DFT results

With DFT-HSE06, we obtain for Al-site Cd in AlTi₆As₂ [P6̄2m] (16.7% Cd doping) a density of states within about 0.4 eV of the Fermi energy of 0.385 states/eV per atom.

With HISS, we obtain for Zr-site Ta in CrB-type AlZr (1/12 substitution) a density of states within about 0.4 eV of the Fermi energy of 0.431 states/eV per atom.

Calculations on Na substituting for Cu in L12 AuCu3 [Pm-3m] (1 in 24) with HISS yield a density of states within about 0.4 eV of the Fermi energy of 0.225 states/eV per atom.

With DFT-r2SCAN, we obtain for PdPt5AlIn [Immm] a density of states within about 0.4 eV of the Fermi energy of 0.652 states/eV per atom, a Hill shear modulus of 76.34 GPa, a Young's modulus (Voigt–Reuss–Hill average) of 205.5 GPa, an excess enthalpy over a mechanical mixture of Fm3̄m Pd₆AlIn and Fm3̄m Pt₆AlIn of -4.883 meV/atom, a polycrystalline Poisson's ratio ν (Hill average) of 0.346 and a longitudinal wave velocity of the polycrystalline aggregate of 4.437 km/s.

Calculations on Al-site Si in Al₂Pt₃Zr [P6₃/mmc] (1/12 substitution) with DFT-r2SCAN yield a density of states within about 0.4 eV of the Fermi energy of 0.382 states/eV per atom.

With DFT-HSE06, we obtain for Bi substituting for Sn in CaGa2Sn [Pnma] (1 in 8) (remark: doubtful) a density of states within about 0.4 eV of the Fermi energy of 0.225 states/eV per atom.

Calculations on Al-site Ge (next to 6 Al, 3 Hf and 3 Nb) in Al₂NbHf₃C₂ [P3m1] (1/8 substitution) with r²SCAN+SOC yield a density of states within about 0.4 eV of the Fermi energy of 0.297 states/eV per atom.

With DFT-r2SCAN, we obtain for a neutral Hf vacancy (site 3 of 3) in Hf6NbC7 [R-3m] (42-atom cell) a density of states within about 0.4 eV of the Fermi energy of 0.311 states/eV per atom.

Calculations on Sn-site Sb in SnPt₇ [Fm3̄m] (1/4 substitution) with rev-vdW-DF2 yield a density of states within about 0.4 eV of the Fermi energy of 0.983 states/eV per atom.

With DFT-HSE06, we obtain for hexagonal Mn₃Ge a density of states within about 0.4 eV of the Fermi energy of 0.523 states/eV per atom, a spin polarization P close to the Fermi level of -49.87 % and a maximum spin magnetic moment on a single atom of 3.992 μ_B. In the lab, it shows an ordered moment of 2 μB (hexagonal, for Mn, neutron diffraction).

Calculations on vanadium-site Hf (site 1 of 2) in NbTaVC₃ [P3m1] (25% Hf doping) with DFT-PBEsol yield a density of states within about 0.4 eV of the Fermi energy of 0.378 states/eV per atom.

Calculations on MoSi2-type Ti2Pd [I4/mmm] with r²SCAN+D3(BJ)-ATM yield a density of states within about 0.4 eV of the Fermi energy of 0.683 states/eV per atom.

With DFT-HSE06, we obtain for a neutral vacant Zn site (7-fold site) in ordered SrMg₀.₂₅Zn₀.₇₅ [Pmm2] (supercell of 32 atoms) a density of states within about 0.4 eV of the Fermi energy of 0.748 states/eV per atom.

With DFT-PBEsol, we obtain for In-site Cr in D019 InNi₃ (1/6 substitution) a density of states within about 0.4 eV of the Fermi energy of 1.230 states/eV per atom, a net spin magnetisation per cell of 0.032 μ_B and a maximum spin magnetic moment on a single atom of 0.797 μ_B.

With DFT-HSE06, we obtain for S substituting for C (site 1 of 2) in Si6C [R3m] (1 in 8) a density of states within about 0.4 eV of the Fermi energy of 0.024 states/eV per atom.

With DFT-HSE06, we obtain for a neutral vacant Si site (next to 9 Mo and 1 Ni) in NiMo₉Si₆ [C2] (supercell of 32 atoms) a density of states within about 0.4 eV of the Fermi energy of 0.448 states/eV per atom.

With rVV10, we obtain for ordered BaRuAs₀.₅P₀.₅ [Imma] a density of states within about 0.4 eV of the Fermi energy of 0.650 states/eV per atom.

With DFT (LDA), we obtain for a neutral Mo interstitial in Ta2Mo4C3 [C2/m] (27-atom cell) a density of states within about 0.4 eV of the Fermi energy of 0.494 states/eV per atom.

With AM05, we obtain for Zn-site Ga in Zn₂Au₂LaBa [P3̄m1] (1/8 substitution) a density of states within about 0.4 eV of the Fermi energy of 0.698 states/eV per atom.

With DFT-PBEsol, we obtain for a neutral Al-on-Cu antisite (next to 4 Al, 2 Cu and 2 V) in Al₂Cu₅V [Pmmm] (supercell of 32 atoms) a density of states within about 0.4 eV of the Fermi energy of 0.471 states/eV per atom, a net spin magnetisation per cell of 0.000 μ_B and a maximum spin magnetic moment on a single atom of 0.722 μ_B.

With DFT-r2SCAN, we obtain for Mn substituting for Co (site 1 of 2) in Fe13Co2Ni [P4/mmm] (1 in 4) a density of states within about 0.4 eV of the Fermi energy of 0.514 states/eV per atom, a spin polarization P close to the Fermi level of -47.45 %, a net spin magnetisation per cell of 80.31 μ_B and a maximum spin magnetic moment on a single atom of 3.369 μ_B.

Calculations on Ni₃Ti₂ [Cmcm] with OFR2 yield a density of states within about 0.4 eV of the Fermi energy of 0.760 states/eV per atom.

Calculations on Te-site P in In₃SbTe₂ (IST) [P3̄m1] (1/8 substitution) with DFT (LDA) yield a density of states within about 0.4 eV of the Fermi energy of 0.371 states/eV per atom.

With LAK, we obtain for a neutral Sn vacancy (11-fold site) in Mg2Pd3Sn2 [R3m] (28-atom cell) a density of states within about 0.4 eV of the Fermi energy of 0.306 states/eV per atom.

Calculations on a neutral vacant Rb site (9-fold site) in Cs₄Rb₂SbBi [P6̄m2] (supercell of 32 atoms) with DFT-PBEsol yield a density of states within about 0.4 eV of the Fermi energy of 1.067 states/eV per atom.

Calculations on Co₉MoWTa [R3m] with DFT-PBEsol yield a density of states within about 0.4 eV of the Fermi energy of 0.916 states/eV per atom.

With SCAN+rVV10, we obtain for Al substituting for Zn (site 4 of 4) in Ir3Zn7 [P-1] (1 in 21) a density of states within about 0.4 eV of the Fermi energy of 0.319 states/eV per atom.

Calculations on Sb substituting for Se (site 2 of 4) in TiHf2TaSe8 [P2/m] (1 in 16) with rVV10 yield a density of states within about 0.4 eV of the Fermi energy of 0.373 states/eV per atom.

With r²SCAN+SOC, we obtain for Al-site Sn in Al₃ZnMg₃ [P6₃/m] (1/12 substitution) a density of states within about 0.4 eV of the Fermi energy of 0.369 states/eV per atom.

Calculations on Au-site Mo in A15 AuV₃ (1/8 substitution) with HISS yield a density of states within about 0.4 eV of the Fermi energy of 0.557 states/eV per atom.

Calculations on a neutral vacant Nb site (next to 6 Se) in MoNbSSe₃ [Pmm2] (supercell of 24 atoms) with HSE06+D3(BJ) (remark: doubtful: the cell, or its vacuum, may be too small for this result) yield a density of states within about 0.4 eV of the Fermi energy of 0.275 states/eV per atom.

With r²SCAN+D3(BJ)-ATM, we obtain for a neutral vacant N site in ZnZr₈N₄ [P1̄] (supercell of 26 atoms) a density of states within about 0.4 eV of the Fermi energy of 0.621 states/eV per atom.